First-principles data

At the LAK on r2SCAN geometries level, an In atom (bonded to 6 O; 3.68 Å from the defect) at interstitial H (charge -1; as a hydroxyl; nearest metals Zn at 2.4 Å, Zn at 2.5 Å, Ga at 2.5 Å, Ga at 2.5 Å and In at 2.8 Å) in amorphous-phase InGaZnO4 (remark: such values missed their lab check, which had only other elements; a learned potential made the glass; metals trap two of the electrons, and in HSE06 such forms are almost never as stable as charge +1) shows a quadrupole coupling C_Q of ¹¹⁵In of -84 MHz.